First-principles data

rev-vdW-DF2 gives the reaction chd* → cyclo[CH2CHCHCHCHCH]* + H* on Rh(111) precovered with 11.9 H per nm² (1.01 nm² cell, chd: 1,3-cyclohexadiene) (remark: this method missed its lab check on clean surfaces' barriers) an E_a from the adsorbed reactant of 0.49 eV. RPBE//rev-vdW-DF2 predicts that HCOOH* → COOH* + H* on Ru(101̄5) at a p-cymene precoverage of 0.6 nm⁻² (1.69 nm² cell, cymene: p-cymene) (remark: an adsorbed state may be short-lived; the search may have missed a lower arrangement of the layer) has an E_a from the adsorbed reactant of 0.28 eV. RPBE//rev-vdW-DF2 predicts that the reaction H2* → 2 H* on Ir(211) precovered with 1.8 CH2CHCH2 per nm² (1.09 nm² cell) (remark: it may split as it lands; the saddle is mainly another motion than the bond's breaking) has an E_a from the adsorbed reactant of 0.34 eV. rev-vdW-DF2 predicts that dissociation of adsorbed SiF₃CH₃ into adsorbed CH₃ and SiF₃ on Si/Ti-terminated C54-TiSi₂(131) (axis setting a < b < c) (remark: this method missed its lab check; DFT didn't follow the whole path) has an E_a from the adsorbed reactant of 1.04 eV and an energy of the activated complex relative to the reactant in the gas phase of 0.26 eV. rev-vdW-DF2 gives the reaction HI* → H* + I* on Mo(110) precovered with 2.3 acac per nm² (1.75 nm² cell, acac: acetylacetonate) (remark: this method missed its lab check on clean surfaces' barriers; the layer has a lower arrangement that the search missed; the saddle is mainly another motion than the bond's breaking) an E_a from the adsorbed reactant of 0.43 eV. RPBE//rev-vdW-DF2 predicts that the reaction CHCHCHCHC* → CHCHCHC* + CH* on Pt(111) has an E_a from the adsorbed reactant of 1.20 eV. rev-vdW-DF2 predicts that the reaction Al(C2H5)3* → Al(C2H5)2* + C2H5* on Al-terminated RuAl(100) precovered with 2.5 Me-amd per nm² (1.61 nm² cell, Me-amd: N,N'-dimethylacetamidinate) (remark: this method missed its lab check on clean surfaces' barriers; the layer rearranges into a higher form than its reference, and a lower one may exist) has an E_a from the adsorbed reactant of 0.88 eV and an energy of the activated complex relative to the reactant in the gas phase of -0.10 eV. optB88-vdW//rev-vdW-DF2 gives the dissociation of adsorbed Ni(CH₂CHCH₂)₂ into adsorbed Ni(CH₂CHCH₂)(CH₂CHCH) and H on Ni/Si-terminated NiSi(111) with 7.8 preadsorbed Ni atoms per nm² (in-plane cell area 1.16 nm²) (remark: the same calculation in rev-vdW-DF2 missed its lab check on clean surfaces' barriers; an adsorbed state may be short-lived; the barrier may be far too high, as the path may not begin at the reactant's lowest pose; a lower path, on which other bonds change too, may exist) an E_a from the adsorbed reactant of 1.19 eV. r2SCAN+rVV10//rev-vdW-DF2 predicts that the reaction Ni(EtCp)2* → Ni(EtCp)* + (EtCp)* on Al/Ni-terminated NiAl(110) precovered with 12.2 Al per nm² (in-plane cell area 1.64 nm²) (remark: the same calculation in rev-vdW-DF2 missed its lab check on clean surfaces' barriers; DFT didn't follow the whole path) has an E_a from the adsorbed reactant of 0.68 eV and an energy of the activated complex relative to the reactant in the gas phase of -0.69 eV. rev-vdW-DF2 gives CHCHNH(a) → CHCHN(a) + H(a) on the Al-terminated (101̄1) face of Ni₂Al₃ (remark: this method missed its lab check) an E_a from the adsorbed reactant of 1.70 eV. r2SCAN+rVV10//rev-vdW-DF2 predicts that the reaction Al(N(CH3)2)(Me-amd)* → Al(N(CH3)2)* + Me-amd* on Al/Cu-terminated η2-CuAl(001) (axes b < c < a) (Me-amd: N,N'-dimethylacetamidinate) (remark: the same calculation in rev-vdW-DF2 missed its lab check; the saddle has no imaginary mode on a rigid slab; DFT didn't follow the whole path) has an E_a from the adsorbed reactant of 1.05 eV. rev-vdW-DF2 predicts that the loss of one Cl atom from adsorbed Hf(NH₃)Cl₂ to the Hf/N-terminated HfN(100) surface, leaving Hf(NH₃)Cl* and Cl* (remark: this method missed its lab check) has an E_a from the adsorbed reactant of 0.93 eV.